First-principles data

| compound | space group | case | method | remark | result |
|---|---|---|---|---|---|
| TiN(111) slab capped by a complete O plane in place of the next N plane, with one O–H bond per three capping O atoms | - | F atom (bonded to Ti of the surface) of adsorbed atomic F, coverage 1.08 per nm² | r2SCAN on r2SCAN+rVV10 geometries | an idealized termination; a bond of the surface opens | ground-state Bader charge of F -0.65 e |
| otherwise H-covered Si (001)-2×1 surface with −1.5% in-plane lattice strain | - | reaction Cl* + H* → HCl(g) (recombinative desorption) at the two atoms of one dimer (Si-Cl and Si-H), 2.29 nm² cell | ωB97M-V//r2SCAN+rVV10 with a CCSD(T) cluster correction | r2SCAN+rVV10 missed its lab check on barriers; the saddle may be that of another motion | Ea 2.82 eV; activation energy of the reverse reaction starting from the adsorbed products 0.00 eV; overall activation energy, largest rise from any state to a later one, with desorption included 3.06 eV |
| Σ3 (112)[1-10] symmetric tilt grain boundary in rock-salt MgO | - | - | DFT-PBEsol | not checked against measurements | specific grain boundary energy 2.084 J m-2 |
| amorphous InGaZnO4 quenched at 270 K/ps | - | Zn atom (bonded to 3 O; to 4 O without the defect; 2.54 Å from the defect) at interstitial H (charge -1; as a hydroxyl; nearest metals Ga at 2.4 Å, In at 2.5 Å, Zn at 2.5 Å, In at 2.8 Å and In at 2.8 Å) | HSE06 on r2SCAN geometries | such values missed their lab check; a learned potential made the glass; metals trap two of the electrons, and in HSE06 such forms are almost never as stable as charge +1; includes a lasting rearrangement of the glass | C_Q (e²qQ/h) of ⁶⁷Zn 12.2 MHz |
| amorphous SiOₓ with x = 1.5 (modelled as Si44O66) | - | reaction Si-O + H2O → Si-OH + H-O of one molecule with one Si-O bond, at one 1.6 Å bond picked as typical, with the attacked Si bonded to 4 O, and the leaving O to 2 Si at an angle of 156° to the bond, at the transition state | r2SCAN+rVV10 | the glass is a bond-switching model; the attacked bond doesn't fully break; a higher saddle may lie on the way | net charge on the attacked Si by Bader partitioning 3.26 e; Bader effective charge of the departing O atom -1.55 e; atoms-in-molecules (AIM) net charge of the molecule's oxygen -1.40 e; Bader charge on the transferred H atom 0.67 e |
| amorphous SiO2 with 4.1 OH/nm² | - | reaction O-H* + (O)2Zr(C5H5)(NMe2)* → (O)3Zr(C5H5)* + HNMe2 (later ligand exchange; following O-H* + ZrCp(NMe2)3 → O-Zr(C5H5)(NMe2)2* + HNMe2 and then O-H* + O-Zr(C5H5)(NMe2)2* → (O)2Zr(C5H5)(NMe2)* + HNMe2; the grafted Zr is bonded to two O of the surface), 1.45 nm² cell | r2SCAN+rVV10 | may be largely strain; one patch of a glass that a learned potential made | zero-point vibrational contribution to the energy of reaction to the separated products -0.02 eV |
| tungsten disilicide | I4/mmm, No. 139 | random distribution of interstitial oxygen, 3.2 per 100 lattice sites | r2SCAN on PBEsol geometries | - | DOS at EF 0.079 states/(eV atom) |
| Al0.75Sc0.25N (wurtzite), O content 12.5% of anion sites, compensating cation vacancies 4.17% of cation sites | - | stress-free, one quasi-random Al34Sc12N42O6 cell | r2SCAN+rVV10 | - | effective CN of O 2.8; mean O bond length 1.860 Å |
| amorphous HfO2 with 6.7 OH per nm² | - | reaction O-H* + HfCp(NMe2)3 → O-Hf(C5H5)(NMe2)2* + HNMe2 (HfCp(NMe2)3 = (cyclopentadienyl)tris(dimethylamido)hafnium) at a full inhibitor layer of aniline (bound by aniline + OH* → C6H6N* + H2O; 4.2 per nm²), less one molecule per cell,, 1.19 nm² cell | ωB97M-V//r2SCAN+rVV10 | not checked against measurements; a surface atom is drawn up, over an unknown barrier; one patch of a glass that a learned potential made | ΔEr for forming the adsorbed products from the non-interacting reactants -0.04 eV; net reaction energy with reactants and products at infinite separation 0.17 eV |
| β-Si3N4(0001) bearing 6.0 NH2 groups and 6.0 NH groups per nm² | - | reaction N-Hf(C5H5)(NMe2)2* + NH3 → N-Hf(C5H5)(NH2)(NMe2)* + HNMe2 (co-reactant's ligand exchange; following N-H* + HfCp(NMe2)3 → N-Hf(C5H5)(NMe2)2* + HNMe2; the grafted Hf is bonded to one NH of the surface), 1.50 nm² cell | HSE06-D3(BJ)//r2SCAN+rVV10 | not checked against measurements | ΔE_ads before reaction (negative if bound) -0.34 eV; net reaction energy including product desorption, from separated reactants to separated products 0.08 eV; energy of the separated products relative to the separated reactants, at the best site found -0.18 eV; ΔE_rxn from the separated reactants to the adsorbed products, prior to desorption 0.11 eV; desorption energy of the gas-phase product -0.03 eV |
| water-induced splitting of the Si–N linkage of Si(OH)3-NH2 (a molecular model of silicon nitride) in aqueous media | - | 4 further explicit waters, in pure water, associative path | ωB97M-V/SMD//B3LYP-D4 | this method missed its lab check; ωB97M-V's Si-N barriers are far below those from measured etch rates | gas-phase electronic component of the free-energy barrier at 25 °C -18.6 kJ/mol; ΔΔG‡_solv (continuum model, 25 °C) 8.6 kJ/mol; vibrational zero-point term in the activation Gibbs energy at T = 25 °C 10.5 kJ/mol; thermal enthalpy contribution to ΔG‡ at 25 °C -7.3 kJ/mol; −TΔS contribution to ΔG‡ at 25 °C 62.4 kJ/mol |
| the reaction C2* → 2 C* on Si-terminated TaSi2(10-12) | - | - | harmonic transition-state theory on optB88-vdW//rev-vdW-DF2 | the same calculation in rev-vdW-DF2 missed its lab check on barriers; the surface itself rearranges; the saddle has no imaginary mode on a rigid slab | 300 °C reverse rate constant per site at unit coverages, log10(k/s⁻¹) 5.7 |